## α-MnS
r²SCAN results
highest magnetic moment on any atom: 4.30 μB
μ0M: 0.00 T
energy gain of the FM state over the most stable alternative spin configuration: -116 meV per magnetic atom
experiment: ordered moment 5 μB (α, for Mn, low temperature, neutron diffraction)

## Sr2LuBiO6 (P21/c), temperature: 300, mass of: Sr, mass: 150.4
Boltzmann equation in the hybrid HSE06, with Sr's mass set to 150.4 results
relative coherence contribution to the lattice thermal conductivity at 300 K (BTE, HSE06, mass of one element modified): 9.74 %
4ph share of the total scattering rate of heat-carrying phonons at 300 K (HSE06 phonon BTE, mass substitution on one element): 10.2 %
MFP above which phonons carry half of the heat at 300 K (HSE06 Boltzmann transport, mass of one element altered): 49.7 nm
κ_lat(300 K) along the a axis from the BTE with HSE06 force constants and mass substitution on one element: 3.58 W/(m K)
BTE-calculated LTC along the b axis at 300 K using the HSE06 hybrid functional with one element assigned a different mass: 3.71 W/(m K)
c-axis lattice thermal conductivity κl at T = 300 K from Boltzmann transport with the HSE06 hybrid functional and a modified mass for one element: 3.66 W/(m K)

## Zn7CaO8 (P3m1)
HSE results
calculated band-gap energy: 2.82 eV

## Sc4ZrN4 (I4/m)
r²SCAN results
percentage of the positive CTE contribution offset by negative-Grüneisen modes at 300 K (r2SCAN): 0.00 %
direction-averaged CLTE at 300 K (full QHA with r2SCAN): 7.4 10⁻⁶/K
abs(mean αL − 21 × 10⁻⁶/K) at 300 K (r²SCAN): 13.8 10⁻⁶/K